{"compound": "bond-breaking step CH4* → CH3* + H* on iodine-precovered ruthenium (0001), 5.9 I nm⁻²", "system": "in-plane cell area 1.02 nm²", "method": "RPBE//rev-vdW-DF2", "remark": "the reactant is unbound in this method, so this means little", "barrier height from the adsorbed reactant to the transition state [eV]": 1.21}
{"compound": "the gas-phase dissociative ionization e⁻ + SnH3Br → SnH2Br⁺ + H + 2 e⁻", "method": "r2SCAN-D4//ωB97X-D3(BJ)", "remark": "not checked against measurements", "thermodynamic threshold (T = 0 K) [eV]": 10.82}
{"compound": "a-InGaZnO (In:Ga:Zn = 1:1:4)", "system": "O atom (neighbours Ga at 1.85 Å (which has 4 O), Ga at 1.88 Å (3 O), Zn at 2.01 Å (5 O); 2.78 Å from the defect) at an O vacancy (charge 0; the missing O was bonded to 1 In, 1 Ga and 1 Zn; nearest metals Ga at 1.4 Å, In at 1.8 Å, Zn at 2.5 Å, In at 3.5 Å and In at 3.5 Å)", "method": "r2SCAN", "remark": "such values missed their lab check; a learned potential made the glass", "¹⁷O C_Q [MHz]": -4.41, "EFG asymmetry parameter η": 0.74}
{"compound": "AlCl3 on a (2×1)-O overlayer at threefold hollows on W(110), θ_O = 1/2 ML", "system": "coverage 0.88 per nm², reacted: split into AlCl2 (on O) and Cl (on W), 1 Al-Cl bond opened", "method": "rev-vdW-DF2", "remark": "not checked against measurements; counts from the monomer, though the vapour can be largely dimers; other products may be lower", "reactive adsorption energy from the gas (negative if exothermic) [eV]": -2.22}
{"compound": "gas-phase ion-pair formation e⁻ + PGMEA → CH3OCH2C(CH3)OC(O)CH3⁺ + H⁻ + e⁻", "system": "parent molecule: 1-methoxy-2-propyl acetate", "method": "ωB97M-V//ωB97X-D3(BJ)", "remark": "not checked against measurements", "thermodynamic threshold (T = 0 K) [eV]": 9.51}
{"compound": "TiSi2", "space_group": "Fddd, No. 70", "system": "Ti self-interstitial (Ti_i), (Ti-Si)_Si dumbbell interstitial, lowest in energy of the dumbbells found, a < b < c axis convention", "method": "r2SCAN + dilute-defect thermodynamics", "remark": "not checked against measurements", "effective defect formation energy E_f,eff from the local Arrhenius slope of concentration at 300 °C, stoichiometric compound [eV]": 3.80, "effective defect formation energy E_f,eff from the local Arrhenius slope of concentration at 300 °C, off-stoichiometric with 0.2 at.% excess Si [eV]": 5.94, "effective defect formation energy E_f,eff from the local Arrhenius slope of concentration at 300 °C, off-stoichiometric with 0.2 at.% excess Ti [eV]": 2.24}
{"compound": "gaseous S2Cl2⁻", "system": "doublet, anion of: disulfur dichloride", "method": "ωB97X-D3(BJ)", "harmonic normal-mode frequency no. 1 of 6 counted from the lowest [cm-1]": 32, "harmonic normal-mode frequency no. 2 of 6 counted from the lowest [cm-1]": 74, "harmonic normal-mode frequency no. 3 of 6 counted from the lowest [cm-1]": 176, "harmonic normal-mode frequency no. 4 of 6 counted from the lowest [cm-1]": 214, "harmonic normal-mode frequency no. 5 of 6 counted from the lowest [cm-1]": 403, "harmonic normal-mode frequency no. 6 of 6 counted from the lowest [cm-1]": 596}
{"compound": "sixth transition state in the aqueous cleavage of the Si-N bond of Si(NH2)3-NHSiH3 (a cluster model of silicon nitride) by HF with H3O⁺", "system": "3 further explicit waters, etchant at 1 mol/L, its parts already together, associative path; at this point: Si-N breaks", "method": "ωB97M-V/SMD//B3LYP-D4", "Wiberg bond index of the Si–N bond to the leaving group": 0.12, "intrinsic atomic orbital (IAO) charge on the Si center [e]": 1.81, "leaving N atom charge (IAO) [e]": -0.99}
{"compound": "antipolar orthorhombic (Pbca) ZrO2 with Ca on 3.12% of the cation sites and Ta on 6.25% of the cation sites", "system": "stress-free, one quasi-random Zr29Ta2CaO64 cell", "method": "r2SCAN", "remark": "not checked against measurements", "smallest pseudocubic lattice constant [Å]": 5.042, "pseudocubic lattice parameter bpc, with apc ≤ bpc ≤ cpc [Å]": 5.098, "largest pseudocubic lattice parameter [Å]": 5.266}
{"compound": "rutile TiO2 with 2 Al_Ti and 1 V_O per 24-f.u. cell", "system": "most stable arrangement identified, unstressed, Cm (No. 8), ideal rutile frame with a ≤ b, mechanically clamped monodomain at 0 K", "method": "PBEsol", "remark": "the same calculation in r2SCAN+rVV10 missed its lab check; functionals disagree on whether it's polar; seems to include a switch that may be irreversible; the cell is polar, so this may be a frozen ferroelectric's response; undoped rutile TiO2 comes out much too soft", "effective dielectric constant along the c axis over a ±1 MV/cm field range": 272, "field-induced polarization at 1 MV/cm along c (stiffer field polarity) [μC/cm²]": 20.04, "stored energy density at 1 MV/cm along c (stiffer field polarity) [J/cm³]": 6.42, "induced polarization at 1 MV/cm in the softer direction along the c axis [μC/cm²]": 27.98, "energy storage density at 1 MV/cm in the softer direction along the c axis [J/cm³]": 6.45}
{"compound": "NH3-promoted aqueous-phase hydrolysis of the Ti-O linkage in the Ti(OH)3-OTi(OH)3 cluster representing TiO2", "system": "hydrolysis in 1 M etchant with 3 extra explicit solvent waters", "method": "ωB97M-V/C-PCM//B3LYP-D4", "remark": "this method missed its lab check; the change with temperature is unreliable; the metal has fewer neighbors than in many solids, so may react far more easily than its film; the metal may hold too few waters; ωB97M-V's barriers on metals are below measured ones; forms with a further bridge, which can be much lower, were left out", "decadic logarithm of the Eyring–Polanyi rate per bond in s⁻¹ at 80 °C with etchant at 1 mol dm⁻³": 6.1}
{"compound": "α-cristobalite SiO2(101) with 4.9 NH2 per nm²", "system": "band of the scissor of NH2 bonded to Si (one mode per cell) at the reacting site before the step N-H* + SiMe3(NMe2) → N-SiMe3* + HNMe2, 1.6 nm² cell", "method": "PBEsol", "remark": "not checked against measurements; one of several forms of this termination", "integrated IR absorption intensity per cell, polarised along the surface normal [km/mol]": 26}